formula, space group, theory, elastic constant C44 [GPa], Poisson's ratio (Hill average), longitudinal speed of sound in a polycrystal [km/s], transverse speed of sound in a polycrystal [km/s], elastic Debye temperature [K]
strontium gold germanide (Sr5Au4Ge), "P4/mmm, No. 123", MACE-MPA-0 (machine-learned potential), 17.36, 0.284, 2.738, 1.503, 162.9